Computed values

clean TiN(100) surface, MoF6 adsorbed on a full inhibitor layer of pyridine (bound by pyridine → C5H4N* + ½ H2; 4.5 per nm²), less one molecule per cell,, slab cell with a surface area of 1.78 nm²
functional: r²SCAN+rVV10
remark: it binds more strongly between the inhibitors; its electronic state is in doubt; the adsorbed precursor is ionized, so this holds only at about one per cell
nearest-neighbor distance from the molecule's F to inhibitor H: 2.11 Å